First-principles data

Task: estimate the rSCAN result for a (111)-oriented Si surface (hydrogen-terminated film, 6.3 Å thick).
Answer: E_vac − E_CBM 3.5 eV

Task: estimate the PBEsol result for a (11-20)-oriented CsRbTiF6 surface (P3m1, trigonal) (slab thickness = 9.1 Å).
Answer: E_vac − E_CBM 3.5 eV

Q: What does PBE give for a (100)-oriented HfWO4 surface (P2_1, monoclinic) (slab thickness = 9.9 Å)?
A: The E_vac − E_CBM is 4.3 eV.

Q: What does PBEsol give for a (11-20)-oriented PbSiGe2 surface (R3m, rhombohedral) (slab thickness = 4.2 Å)?
A: The E_vac − E_CBM is 4.3 eV.